DFT results

| crystal | symmetry | system | expt. | theory | magnetization M [μB/atom] |
|---|---|---|---|---|---|
| bcc Co | - | - | saturation moment per atom 1.41 μB (bcc) | r²SCAN | 1.87 |
| cubic Mn3Ga | Fm-3m | spins ferromagnetic | Mn3Ga (cubic D0_3, Fm-3m): saturation moment per atom 0.133 μB (film, 300 K, on V-buffered MgO, possible atomic disorder) | GGA-PBEsol | 0.74 |
| CoAg3 | P-6m2 | -1% biaxial strain in the (0001) plane | - | RPBE | 0.45 |
| Co2Pd | P-3m1 | +1.5% uniaxial strain along [0001], other dimensions held | - | GGA-PBEsol | 1.27 |
| L12 Fe3Ni | - | - | - | GGA-PBE | 1.54 |
| CrVS4 | #187 | (0001) in-plane biaxial strain of -1.5% | - | LDA | 0.00 |
| V3ReS8 | #187 | pressure: 1.5 GPa | - | rev-vdW-DF2 | 0.10 |
| CoNiSi2 | #25 | - | - | GGA-PBEsol | 0.07 |
| VF2 | #136 | (001) in-plane biaxial strain of -1% | - | HSE03 | 1.00 |
| Cs4Fe2O5 | #15 | - | - | r²SCAN | 0.00 |
| L12 MnPt3 | - | pressure: 6 GPa | MnPt3 (Cu3Au type, Pm-3m) at ambient pressure: saturation moment per atom 1.01 μB (0 K, ordered state) | r²SCAN | 1.15 |
| CeCo2GeSi | #107 | - | - | GGA-PBE | 0.07 |
| orthorhombic CrAs | - | - | CrAs (zincblende, F-43m): saturation moment per atom 1.5 μB (film, 300 K, epitaxial on GaAs(001), field in plane, SQUID magnetometry) | SCAN | 1.47 |
| KEuPd5Ag5 | Cmm2 | - | - | GGA-PBEsol | 0.56 |
| LaFeGa2O6 | #121 | - | - | r²SCAN | 0.50 |
| Fe3PdNi2 | #12 | - | - | WC | 1.61 |